Ni3Al (Pm-3m, cubic), random distribution of aluminum vacancies, starting from ferromagnetic order, with defects on 48% of aluminum positions, or 12.0 out of 100 sites in the crystal by LDA on PBEsol geometries (remark: any ferromagnetism of this host is weak, and may not be real; the lattice partly rebuilt itself on relaxing; a cell changed shape, which a film might not allow) => mean absolute local magnetic moment 0.23 μ_B, maximum magnitude of the on-site magnetic moment 0.65 μ_B
HfZrO4 (Pc), Ga on Hf's site next to interstitial H, polar orthorhombic phase, Hf and Zr in alternate (001) planes, charge -1, spin 1/2, about C1 symmetry, nucleus: O with 1 Ga at 1.87 Å, 1 Hf at 2.08 Å and 1 Zr at 2.13 Å, 1.87 Å from the atom with the most spin by r2SCAN on HSE06 geometries (remark: this charge is never the stable one) => e²qQ/h for ¹⁷O -3.20 MHz, net unpaired spin inside the atomic Voronoi polyhedron 0.056 electrons
amorphous HfO2 with 6.7 F atoms/nm², O atom (bonded to O and 2 Hf of the surface) of adsorbed atomic O, surface coverage 0.84 nm⁻² by PBEsol ΔSCF on r2SCAN+rVV10 geometries (remark: its lab check passed, but had no case like this; one small patch, and a learned potential made the glass; the surface is metastable, as it has a lower form; a bond of the surface opens; less sure, as electrons probably drifted into a level that the hole pulls down) => O 1s core-level binding energy (CLBE, from the surface's pre-adsorption vacuum level, aligned to one measured peak) 537.85 eV, O 1s binding energy shift relative to the substrate peak 2.07 eV
rock salt MgO, Na-on-Mg substitution adjacent to a Na-on-Mg substitution, charge 0, spin 1, about D2h symmetry, nucleus: Na with 6 O at 2.20 to 2.30 Å, part of the defect, 2.3 Å from the atom with the most spin, mean of 2 alike by HSE06 (remark: HSE06, which gave the structure, may spread the hole too far; the isotropic part lacks core polarization) => smallest-magnitude principal value of the ²³Na hyperfine tensor -4.04 MHz, A(²³Na) principal component of intermediate magnitude -5.36 MHz, A(²³Na) principal component of largest magnitude -9.17 MHz
Au(100) slab, initially bare, with I surface coverage of 11.9 atoms per square nanometre, reaction HI(g) → I(surface) + 1/2 H2(g), cell area 1.34 nm² by RPBE//r2SCAN+rVV10 (remark: r2SCAN+rVV10 missed its lab check; a lower structure may exist; a rebuilt layer, which a real surface needn't reach) => ΔE_r averaged over coverage from 0 to this value -0.29 eV
ZB InP, S-on-P substitution, charge-state-specific ground-state geometry by r2SCAN => one third of the trace of the isotropic elastic dipole tensor, Tr(P)/3, in the +1 charge state with the Fermi energy at the valence-band edge (positive if the defect expands the lattice) 1.2 eV
(001) facet of SnF4, ligand transfer F* + AlCl(CH3)2 → CH3* + AlFCl(CH3), which hands CH3 to a top Sn atom (originally bonded to 6 F), cell area 1.65 nm² by transition-state theory on rev-vdW-DF2//r2SCAN+rVV10 (remark: r2SCAN+rVV10 missed its lab check on barriers; a higher saddle may lie on the way; the barrier may be largely the molecule's release from another site) => lg(r/s⁻¹) per free surface site at 150 °C, starting from the gas at a pressure of 1 Torr -0.9, lg(r/s⁻¹) per free surface site at 250 °C, starting from the gas at a pressure of 1 Torr -1.0, lg(r/s⁻¹) per free surface site at 350 °C, starting from the gas at a pressure of 1 Torr -1.0, log10 of the surface reaction rate constant in s⁻¹ at 150 °C, from the adsorbed state 4.5, log10 of the surface reaction rate constant in s⁻¹ at 250 °C, from the adsorbed state 5.8, log10 of the surface reaction rate constant in s⁻¹ at 350 °C, from the adsorbed state 6.8
bixbyite In2O3 (Ia-3, cubic), interstitial F, charge 0, C1 symmetry, local vibrational mode: the 2nd highest of 2, in a phonon gap by r2SCAN => mode kinetic energy fraction on the defect F 0.17, modal KE fraction (O neighbour, 2.26 Å from defect F) 0.12, modal KE fraction (O neighbour, 2.47 Å from defect F) 0.09, modal KE fraction (In neighbour, 2.17 Å from defect F) 0.05, modal KE fraction (In neighbour, 2.13 Å from defect F) 0.04, modal KE fraction (O neighbour, 2.53 Å from defect F) 0.04
β-Si3N4(0001) surface with 6.0 NH2/nm² and 6.0 NH/nm², reaction N-Ta(NtBu)(NEt2)2* + NH3 + NH3 → N-Ta(NtBu)(NH2)(NEt2)* + HNEt2 + NH3 (co-reactant's ligand exchange; following N-H* + Ta(NtBu)(NEt2)3 → N-Ta(NtBu)(NEt2)2* + HNEt2; the grafted Ta is bonded to one NH of the surface), simulation cell of area 1.50 nm² by r2SCAN+rVV10 => lower bound on the imaginary frequency of the transition state 441 cm⁻¹
the reactant complex of the gas-phase insertion Ta(CH3)3Cl2 + SiF2 → Ta(SiF2CH3)(CH3)2Cl2, singlet by ωB97X-D3(BJ) => Ta-C internuclear distance for the bond broken in going from reactants to products 2.14 Å, Mayer bond index of the Ta-C bond that the reaction cleaves 1.12, separation of the tantalum and silicon atoms between which the reaction forms a bond 3.83 Å, Ta-Si MBO (bond formed on reaction) 0.03, separation of the silicon and carbon atoms between which the reaction forms a bond 3.74 Å, Si-C MBO (bond formed on reaction) 0.00
Li+Y co-substituted rocksalt ZnO (cation-site fractions: 4.17% Li, 4.17% Y), σ = 0, single SQS configuration, Zn44Li2Y2O48 by r2SCAN+rVV10 (remark: the same calculation in HSE06 missed its lab check) => computed band-gap energy (counting any defect levels) 1.8 eV
methyl-terminated OSG (SiCOH) with Me/Si = 1.0 (Si22C22O33H66 cell), reaction Si-O + H2S → Si-SH + H-O of one molecule with one Si-O bond, attack at the Si of one SiO3C1 unit, 1.64 Å bond picked for low saddle-point energy, leaving O shared by 2 Si with a bridging angle of 127° by rev-vdW-DF2 on r2SCAN+rVV10 geometries (remark: barely checked against measurements; the glass is a bond-switching model; probably about 0.2 eV too low, to judge by coupled cluster on molecules) => saddle-point energy (isolated molecule + pristine glass taken as zero) 1.22 eV, ΔE‡ relative to the molecule's lowest minimum beside the bond 1.66 eV
hexagonal La2O3 (P-3m1), Si on La's site next to a vacancy of O, charge 0, spin 1/2, on the O site with 4 La at a mean 2.39 Å, about Cs symmetry, nucleus: Si with 3 O at 1.71 to 1.74 Å, part of the defect, 3.96 Å from the atom with the most spin by HSE06 (remark: this charge is never the stable one; the isotropic part lacks core polarization) => smallest-magnitude principal value of the ²⁹Si hyperfine tensor -46.1 MHz, ²⁹Si principal hyperfine coupling constant (intermediate in magnitude) -47.4 MHz, ²⁹Si HF tensor principal value A_ii (largest in magnitude) -53.5 MHz
Ta at the fcc Rh Σ9 (221)[1-10] symmetric tilt GB, one segregated atom for every 0.87 nm² of boundary by r2SCAN (remark: not checked against measurements; the host has moments that may be an artifact) => segregation energy to the free surface, referenced to a substitutional solute in bulk Rh, most favourable site on either fracture surface (negative favours segregation) -0.43 eV
zinc blende SiC, C antisite on the Si site adjacent to an Al-on-Si substitution, charge-state-specific ground-state geometry by HSE06 (remark: not checked against measurements) => lowest principal value of the force dipole tensor at defect charge q = 0 (positive when it dilates the crystal) -12.8 eV, second-largest principal component of the elastic dipole tensor for charge state 0 (positive if the defect expands the lattice) -7.4 eV, elastic dipole tensor, max. principal value (q = 0, > 0 for expansion) -6.9 eV
H-covered Si(001)-2×1, strained by +3.0% in its plane, neutral N atom on Si's site, surface supercell of 2.51 nm² by HSE06-D3(BJ)//r2SCAN+rVV10 (remark: r2SCAN+rVV10 missed its lab check; includes a rearrangement of the surface) => E_seg(9→3), site below a dimer row, negative = favourable -0.57 eV, segregation energy to the 4th atomic layer from the 9th, between the dimer rows (negative = energetically favored) 0.27 eV, segregation energy to the 4th atomic layer from the 9th, under a dimer row (negative = energetically favored) -0.32 eV
bare Co(0001) surface, ordered monolayer of the alkyne C20H38 (R-C≡CH → RCC* + ½ H2, R = octadecyl), molecular coverage 4.76 nm⁻², 1 per periodic cell by rev-vdW-DF2 (remark: not checked against measurements) => reaction energy per molecule relative to the uncoated surface and gas-phase molecules (negative = favorable) -3.50 eV, reaction energy per unit area relative to the uncoated surface and gas-phase molecules (negative = favorable) -16.6 eV/nm², work function Φ of the uncoated substrate 5.23 eV
a-InGaZnO (In:Ga:Zn = 3:2:1), O atom (neighbours Ga at 1.88 Å (which has 4 O), In at 2.22 Å (6 O), In at 2.23 Å (6 O), In at 2.35 Å (6 O)), defect-free, melt-quenched sample 1, broadened by 1 eV, energy scale aligned to the experimental peak of ZnO by r2SCAN with half a core hole (remark: not checked against measurements; a learned potential made the glass) => oxygen K-edge photoabsorption cross section at peak 1 of 2 1.25 Mb, oxygen K-edge photoabsorption cross section at peak 2 of 2 0.93 Mb
bilayer of H-MoSTe (Te-Mo-S from the bottom) on H-MoSTe (S-Mo-Te from the bottom) in AbA CbC stacking, stacking sequence read from the bottom up, capital letters denote anions by rev-vdW-DF2 (remark: not checked against measurements) => valence band edge E_v relative to the vacuum above the top surface -6.113 eV, CBM energy referenced to the top-surface vacuum level -5.152 eV
the aqueous cleavage of the Ga-N bond of Ga(NH2)2(NH3)-NHGa(NH2)2(NH3) (a cluster model of GaN) by HF2⁻, 3 further explicit waters, etchant at 1 mol/L, a path on which the metal first binds the new group by ωB97M-V/C-PCM//B3LYP-D4 (remark: this method missed its lab check; includes the metal's uptake of water; the metal may hold too few waters; forms with a further bridge, which can be much lower, were left out) => Gibbs free energy of the reactant complex relative to the separated reactants at 25 °C -88.8 kJ/mol, free energy of the Ga–F bond-forming transition state TS1 relative to the isolated reactants at 25 °C -48.9 kJ/mol, ΔG of the intermediate vs. separated reactants (bond intact, new ligand other than H2O on the metal, 25 °C) -69.2 kJ/mol, Gibbs free energy of TS2 (Ga–N bond cleavage) relative to the separated reactants at 25 °C -37.4 kJ/mol, relative free energy of the product complex (PC) at 25 °C, with the sum of the isolated reactants set to zero -79.5 kJ/mol
a-In-Ga-O (cation ratio In:Ga = 1:2), Ga atom (bonded to 4 O; 3.32 Å from the defect) at interstitial H (charge -1; as H on metal; nearest metals Ga at 1.5 Å, Ga at 2.5 Å, Ga at 3.0 Å, Ga at 3.1 Å and Ga at 3.3 Å) by HSE06 on r2SCAN geometries (remark: such values missed their lab check; a learned potential made the glass; usually not the lowest form at this charge) => ⁷¹Ga NMR quadrupolar coupling parameter C_Q 21.5 MHz
α-cristobalite SiO2(101) with 4.9 single silanols per nm², reaction O-VOCl2* + H → O-VOCl* + HCl (ligand's removal by a hydrogen atom; following O-H* + VOCl3 → O-VOCl2* + HCl; the grafted V is bonded to one O of the surface), 1.63 nm² cell by ωB97M-V//r2SCAN+rVV10 (remark: not checked against measurements) => reactant adsorption energy (negative if bound) 0.05 eV, reaction energy ΔE, separated reactants → separated products -2.18 eV, reaction energy from separated reactants to adsorbed products, before desorption -2.54 eV, energy of desorption of the gaseous product 0.36 eV
a single W adatom on Cu(100) with Ge in a quarter of its top layer by r2SCAN+rVV10 (remark: the adatom is metastable, as it's lower once it enters or rearranges the surface; functionals disagree on its spin; the added element's arrangement is assumed) => energy change for site exchange with a surface atom -2.202 eV
β-Ga2O3(010) carrying OH groups at 5.8 per nm² terminal and 5.8 per nm² bridging, reaction O-H* + SiH3(NiPr2) → O-SiH3* + HNiPr2 (first ligand exchange), simulation cell of area 1.37 nm² by r2SCAN+rVV10 (remark: other bonds change too) => ZPVE correction to ΔE‡ referenced to the adsorbed reactants 0.07 eV, ZPE correction to the TS energy (relative to separated reactants) 0.08 eV, reaction zero-point energy change ΔZPE (infinitely separated reactants to infinitely separated products) 0.03 eV